DFT results

rev-vdW-DF2 on r2SCAN+rVV10 geometries gives single Cl atom on free-standing 1L h-BN with a single B vacancy rimmed by 3 substitutional O atoms (remark: r2SCAN+rVV10 missed the one such barrier measured; bonds of the sheet break open; the atom probably desorbs more easily than it passes; partly strain, at r2SCAN+rVV10's lattice constant) a barrier to pass through the sheet from where it lands of 3.44 eV.